{"compound": "amorphous multicomponent oxide with In, Ga and Zn cations in a mole ratio of 2:1:1", "system": "H atom (neighbours Ga at 1.55 Å (which has 3 O); nearest O at 2.52 and 2.59 Å) at an O vacancy with one H 2.3 Å away (charge -1; as H on metal; the missing O was bonded to 1 In and 2 Ga; the metals nearest to the vacant site are Ga at 1.7 Å, In at 1.7 Å, Ga at 2.2 Å, Zn at 3.2 Å and In at 3.2 Å)", "method": "r2SCAN meta-GGA", "remark": "such values missed their lab check, which had only other elements; a learned potential made the glass; it may ionize in a larger cell; metals trap two of the electrons, and in HSE06 such forms are almost never as stable as charge +1", "²H quadrupolar coupling constant (C_Q) [MHz]": 0.081, "electric-field-gradient (EFG) asymmetry η": 0.06}